First-principles data

compound; symmetry; case; theory; result
UOsGa5; #123; -; HSE12; "DOS within ~0.4 eV of EF 0.382 states/eV per atom; largest atomic spin magnetic moment 2.018 Bohr magnetons"
CsNiIrCl6; #149; -; SevenNet-l3i5+D3(BJ) (machine-learned potential); mean atomic volume 28.0 Å3/atom
Ru4CoNi3; Imm2; -; PET-OMat-S (machine-learned potential); heat of formation 0.16 eV/atom
Ga2NAs; R3m; -0.8% biaxial strain in the (0001) plane; DFT-LDA; "DOS within ~0.2 eV of EF 0.129 states/eV per atom; energy difference ΔE with respect to the unstrained lattice 1.326 meV/atom; average in-plane stress (tensile positive) -1.669 GPa"
HfZrTi2V2Ru2; P-4m2; on the lattice of HfZrTi2Mn2Ru2; rVV10; total magnetic moment per atom 0.32 μB per atom
Ag3Cu; Pmmn; -; HSE06 hybrid DFT; heat of formation 0.06 eV/atom
Pb2MgSe3; #71; +3% biaxial strain in the (001) plane; GLLB-SC; CBM effective mass 0.22 m_e
ScRhPtSn; I-4m2; -; PET-OMAD-S (machine-learned potential); K0 159 GPa